Calculated properties

With HSE06 on r²SCAN+rVV10 geometries, we obtain for wurtzite Al₀.₇₅Sc₀.₂₅N doped with 8.33% Ga on the cation sites (film orientation (0001), +3% biaxial strain, Al₃₂Sc₁₂Ga₄N₄₈ simulation cell, one quasi-random structure) (remark: this method missed its lab check) a theoretical VBM–CBM gap (counting any defect levels) of 4.2 eV.
With DFT-HSE06, we obtain for wurtzite-type Al₀.₇₅Sc₀.₂₅N doped with zinc on 4.17% of the cation sites and oxygen on 4.17% of the anion sites (stress-free, Al₃₄Sc₁₂Zn₂N₄₆O₂ SQS supercell, one configuration) (remark: this method missed its lab check) a theoretical VBM–CBM gap (counting any defect levels) of 4.5 eV.
With DFT-r2SCAN, we obtain for P21/c monoclinic HfO₂ with 3.12% La and 3.12% Al cation-site substitution and 1.56% compensating O-site vacancies (stress-free, Hf₃₀LaAlO₆₃ SQS supercell, one configuration) (remark: not checked against measurements) a theoretical VBM–CBM gap (counting any defect levels) of 4.0 eV.
Calculations on an R-type MoSe₂ homobilayer with AbA BcB stacking (-4% in-plane biaxial strain, sites labeled bottom to top, uppercase for anions and lowercase for cations) with DFT (LDA) (remark: not checked against measurements) yield a theoretical VBM–CBM gap of 1.1 eV.